Calculated properties

ZnSb2O6 (P4_2/mnm) was studied in r²SCAN, where its G-modulus equals 96 GPa and its E equals 249 GPa.

Within r²SCAN, Dy4GaS2 (Cmcm) is found to have a volume per atom of 23.8 Å^3/atom.